Computed values

We ran r2SCAN meta-GGA on an O atom (bonded to 1 In and 2 Ga; 3.53 Å from the defect) at an O vacancy (charge +2; the missing O was bonded to 1 In and 2 Ga; nearest metals Ga at 1.7 Å, Ga at 2.1 Å, In at 2.8 Å, Zn at 3.0 Å and Ga at 3.4 Å) in a-InGaZnO (In:Ga:Zn = 1:4:1) (remark: such values missed their lab check; a learned potential made the glass) and found that its C_Q (e²qQ/h) of ¹⁷O is 4.33 MHz and its quadrupolar asymmetry parameter ηQ is 0.63.